Simulation summary

Formula	Space group	Case	Theory	Remark	Result
Ag1 Au4 In1	C2/m, #12	+1.6% strain applied along the [001] axis	PET-OMAD-S (machine-learned potential)	-	lowest optical phonon at the zone centre (negative if imaginary) 50.57 cm⁻¹
Ta2 Ti1 W3	Cmmm, #65	-	optB88-vdW	-	density of states within about 0.2 eV of the Fermi level 1.037 states/eV per atom
F6 Sr1 Zr1	Fm-3m, #225	-	SG4	without LO-TO splitting	highest zone-center phonon 609 cm-1
Au1 Ga1 Se2	C2, #5	-	GGA-PBEsol	without LO-TO splitting	highest zone-center phonon 260 cm-1
Ta10 V1 Zr1	C2/m, #12	-	r²SCAN	-	density of states within about 0.4 eV of the Fermi level 1.388 states/eV per atom; shear modulus (Hill average) 54.80 GPa; Young's modulus (Hill average) 149.6 GPa; highest zone-centre vibration of the computed cell 193.4 cm⁻¹; energy of mixing from Ta5V and Ta5Zr in the Cmmm structure 20.65 meV/atom; Poisson's ratio (Hill average) 0.365
InPS3Se	P1	-1.5% uniaxial strain along [001]	GGA-PBEsol	-	lowest optical phonon at the zone centre (negative if imaginary) 62.23 cm⁻¹; mean electronic relative permittivity 6.512; long-wavelength refractive index (mean over directions) 2.552
Cs1 S2 Sb1	R-3m, #166	-	vdW-DF-C09	-	electron effective mass 0.22 m_e
Ag1 Bi1 F6 Li2	R3, #146	-	optB88-vdW	doubtful: it includes the strain energy of another functional's geometry	formation energy -2.5 eV/atom
Cu3 Ni1	Pmmm, #47	-	GGA-PBEsol	-	transverse speed of sound in a polycrystal 2.635 km/s; elastic Debye temperature 395.5 K
Bi2 Pt1 Zr6	P-62m, #189	-	r²SCAN	-	density 9.391 g/cm³; mean distance to the nearest neighbour 2.906 Å; lattice constant a 7.953 Å; lattice constant c 3.746 Å; mean distance from Bi to its 9 nearest neighbours 3.065 Å
Zn6SSe4Te	P3m1	-	r²SCAN	-	density 5.187 g/cm³; mean distance to the nearest neighbour 2.442 Å; lattice constant a 4.023 Å; lattice constant c 19.82 Å; mean distance from the Zn site to its 4 nearest neighbours 2.470 Å
O4 Sc1 Y1	Cm, #8	-1% (010) biaxial strain	r²SCAN	-	lowest optical phonon at the zone centre (negative if imaginary) 168.5 cm⁻¹; mean electronic relative permittivity 4.203; long-wavelength refractive index (mean over directions) 2.050